Calculated properties

1. SiCl4 adsorbed on bare hexagonal La2O3(0001), coverage 0.83 per nm², intact: rev-vdW-DF2//r²SCAN+rVV10 (remark: not checked against measurements; at best metastable, as a reacted form is lower in r2SCAN+rVV10) adsorption energy (negative if bound) -1.45 eV